| crystal | case | functional | remark | result |
|---|---|---|---|---|
| Q³ α-cristobalite SiO2(101) surface (4.9 SiOH nm⁻²) | band of the symmetric Si-C stretch of CH3 bonded to Si (mixed with the symmetric Si-O stretch of O bonded to two Si; one mode per cell) at the reacting site before the step O-SiMe3* + BCl3 → O-BCl2* + SiMe3Cl (earlier: SiMe3(NMe2) binds at O-H and loses NMe2 as HNMe2), 1.6 nm² per periodic cell | rev-vdW-DF2 | not checked against measurements; less sure, as it couples to atoms that were held | IR intensity per cell from the dynamic dipole normal to the surface 4.6 km/mol |
| clean (0001) surface of ruthenium | band of the scissor of NH2 bonded to two Ru (2 modes per cell) at the reacting site after the step N2H4 → NH2* + NH2* (N2H4 dissociates at its N-N bond), 1.0 nm² per periodic cell | GGA-PBEsol | not checked against measurements; the product may have lower forms | IR intensity per cell from the dynamic dipole normal to the surface 62 km/mol |
| surface-hydroxylated α-Al2O3(0001) with bridge-bonded OH at an areal density of 15.3 nm⁻² | band of the rock of CH3 bonded to C (mixed with the C-C stretch of CH3 bonded to C; 2 modes per cell) at the reacting site after the step O-H* + Ru(EtCp)2 → O-Ru(EtCp)* + EtCpH, 1.4 nm² per periodic cell | GGA-PBEsol | not checked against measurements; the product may have lower forms | IR intensity per cell from the dynamic dipole normal to the surface 1.3 km/mol |
| β-Si3N4(0001) with 6.0 NH2 and 6.0 NH per nm² | band of the Hf-N stretch of NH2 bonded to Hf (the lower in wavenumber of 2 such; one mode per cell) at the reacting site before the step N-HfCl(NH2)2* + NH3 → N-Hf(NH2)3* + HCl (earlier: HfCl4 binds at N-H and loses Cl as HCl, then NH3 replaces the grafted group's Cl with NH2, releasing HCl (twice)), 1.5 nm² cell | GGA-PBEsol | not checked against measurements; less sure, as it couples to atoms that were held; rough, from few k-points | in-plane IR intensity per cell (x + y) 290 km/mol |
| germanium (001) (clean, 2x1 reconstruction) | band of the rock of SiH2 bonded to C and Ge (mixed with the rock of CH3 bonded to Si; one mode per cell) at the reacting site after the step SiH3CH3(g) → SiH2CH3* + H* (at the two atoms of one dimer (bare Ge and bare Ge)), 2.6 nm² per periodic cell | r2SCAN+rVV10 | not checked against measurements; the product may have lower forms | IR intensity per cell from the dynamic dipole normal to the surface 0.9 km/mol |
| Si(111):H with one H on every atop site | band of the C-C stretch of CH3 bonded to C (mixed with the rock of CH3 bonded to C; the higher in wavenumber of 2 such; 3 modes per cell) at the reacting site after the step Si-H* + Hf(NEtMe)4 → Si-Hf(NEtMe)3* + HNEtMe, 1.2 nm² per periodic cell | r2SCAN+rVV10 | not checked against measurements; the product may have lower forms | IR intensity per cell from the dynamic dipole normal to the surface 0.4 km/mol |
| a-InGaZnO4 (6.9 OH/nm²) | band of the O-H stretch of hydrogen-bonded OH bonded to Ga and In (one mode per cell) at the reacting site after the step O-AlCl2* + H2O → O-AlCl(OH)* + HCl (earlier: AlCl3 monomer binds at O-H and loses Cl as HCl), 1.2 nm² per periodic cell | rev-vdW-DF2 | not checked against measurements; one small patch, and a learned potential made the glass; the product may have lower forms | IR intensity per cell from the dynamic dipole normal to the surface 9.9 km/mol |
| clean (110) surface of molybdenum | band of the wag of CH2 bonded to C and three Mo (one mode per cell) at the reacting site before the step Et* + H* → C2H6 (earlier: C2H6 dissociates at a bond to H), 1.1 nm² per periodic cell | GGA-PBEsol | not checked against measurements | IR intensity per cell from the dynamic dipole normal to the surface 1.2 km/mol |
| hydroxylated monoclinic HfO2(-111), with 2.3 terminal OH and 2.3 bridging OH per nm² | band of the antisymmetric C-H stretch of CH2 bonded to C and Si (mixed with the antisymmetric C-H stretch of CH2 bonded to two C; one mode per cell) at the reacting site after the step O-H* + Si(nPr)Cl3 → O-Si(nPr)Cl2* + HCl, 1.3 nm² cell | rev-vdW-DF2 | not checked against measurements; the product may have lower forms | IR intensity per cell from the dynamic dipole normal to the surface 0.4 km/mol |
| (10-10) face of AlN whose topmost Al atoms each carry one OH and whose topmost N atoms each carry one H | band of the bend of OH bonded to Al and Mo (mixed with the bend of NH bonded to three Al; one mode per cell) at the reacting site after the step O-H* + MoO2Cl2 → O-MoO2Cl* + HCl, 0.9 nm² per periodic cell | GGA-PBEsol | not checked against measurements; the product may have lower forms; rough, from few k-points | in-plane IR intensity per cell (x + y) 340 km/mol |